## SrCuAs [P63/mmc], Pb substituting for Cu, 1 in 8
r²SCAN results
calculated gap between filled and empty levels: 0.000 eV

## LaPO4 [P6222], neutral P interstitial, 36-atom cell
DFT-LDA results
calculated gap between filled and empty levels: 0.692 eV

## 2H-SnS2 [P-3m1], Ca substituting for Sn, 1 in 9
r²SCAN results
calculated gap between filled and empty levels: 0.000 eV

## rock-salt tin(II) telluride [Fm3̄m], point defect Ti_Sn, on 1 of 16 sublattice sites
HSE results
remark: doubtful: the moment doesn't fit the electron count, so bands are partly filled on this k-mesh
calculated gap between filled and empty levels: 0.000 eV
net spin moment of the cell: 1.75 μB
largest spin moment on one atom: 1.579 μB

## CaTl2O4 [Cmcm], neutral Tl vacancy, 42-atom cell
MS0 results
remark: doubtful: the moment doesn't fit the electron count, so bands are partly filled on this k-mesh
calculated gap between filled and empty levels: 0.000 eV

## MgNiF5 [C2/c]
CAM-B3LYP results
remark: not the ground state
calculated gap between filled and empty levels: 6.175 eV
largest spin moment on one atom: 0.875 μB

## rhombohedral CdFeC₂O₆ [R3̄]
HSE results
calculated gap between filled and empty levels: 3.303 eV
largest spin moment on one atom: 3.706 μB

## hexagonal BaNiO₃ (barium nickelate) [P6₃mc], point defect Ru_Ni, on 1 of 6 sublattice sites
PBEsol+U results
calculated gap between filled and empty levels: 0.058 eV

## orthorhombic B₄PAsSb₂ [Pmm2], point defect N_As, on 1 of 8 sublattice sites
GGA-PBEsol results
calculated gap between filled and empty levels: 0.103 eV

## orthorhombic Ta₂O₅ (tantala) [Cmmm], point defect Ir_Ta, on 1 of 8 sublattice sites
B3PW91 results
calculated gap between filled and empty levels: 1.802 eV
net spin moment of the cell: 1.995 μB

## LiScF4 [I41/a], O substituting for F, 1 in 16
r²SCANh results
calculated gap between filled and empty levels: 3.747 eV
net spin moment of the cell: 1 μB
largest spin moment on one atom: 0.836 μB

## trigonal Ga₆Al₃As₅TeSb₃ [P31m], intermediate pair
SCAN+rVV10 results
calculated gap between filled and empty levels: 0.000 eV

## monoclinic WMoSTe₃ [Cm], point defect Ta_W, on 1 of 4 sublattice sites
HSE results
calculated gap between filled and empty levels: 0.000 eV

## NaTlCdTe2 [C2/m], neutral Tl vacancy, 30-atom cell
HSE results
calculated gap between filled and empty levels: 0.000 eV

## Sc6AlN7 [I4/mmm]
DFT-LDA results
calculated gap between filled and empty levels: 0.000 eV

## Li2MgSi [F-43m], Ni substituting for Li (next to 4 Li and 4 Si), 1 in 32
HSE results
calculated gap between filled and empty levels: 0.000 eV